[PBE+U] Li2V3SeO8 in R-3m: lattice constant a = 5.994 Å, lattice constant c = 14.92 Å
[PBEsol] CuAu-ordered Ga0.5In0.5P, +2.4% (001) biaxial strain: lattice constant a = 4.084 Å, lattice constant c = 5.551 Å, density = 4.421 g/cm³, mean distance to the nearest neighbour = 2.438 Å, shortest distance from P to its first shell of neighbours = 2.405 Å, longest distance from P to its first shell of neighbours = 2.537 Å
[LDA] trigonal GeSiCSn in P3m1: lattice constant a = 3.283 Å, lattice constant c = 14.84 Å, density = 5.548 g/cm³, mean distance to the nearest neighbour = 2.179 Å
[PBE+U] KNi2F5 in Imma: lattice constant a = 6.094 Å, lattice constant b = 7.325 Å, lattice constant c = 10.57 Å
[PBEsol] InGa2Al2P5 in R3m, -1.5% biaxial strain in the (11-20) plane: lattice constant a = 3.880 Å, lattice constant c = 47.36 Å, density = 3.691 g/cm³, mean distance to the nearest neighbour = 2.352 Å, shortest distance from P to its first shell of neighbours = 2.328 Å, longest distance from P to its first shell of neighbours = 2.508 Å
[PBEsol] tetragonal Pd2BaPAs in P4/mmm, +1% (001) biaxial strain: lattice constant a = 4.308 Å, density = 7.221 g/cm³, mean distance to the nearest neighbour = 2.662 Å, shortest distance from As to its first shell of neighbours = 2.539 Å, longest distance from As to its first shell of neighbours = 2.689 Å, strain normal to the (001) plane = -1.102 %
[PBEsol] orthorhombic NbVO4 in Pmma, FM spin arrangement: lattice constant a = 3.894 Å, lattice constant b = 6.130 Å, lattice constant c = 8.837 Å, density = 3.272 g/cm³, mean distance to the nearest neighbour = 1.858 Å
[PBE] trigonal Nb2CN in P3m1, uniaxial strain ∥ [1-100]: -2%: lattice constant a = 3.254 Å, lattice constant c = 5.855 Å, density = 6.453 g/cm³, mean distance to the nearest neighbour = 2.032 Å, shortest distance from N to its first shell of neighbours = 2.030 Å, longest distance from N to its first shell of neighbours = 2.121 Å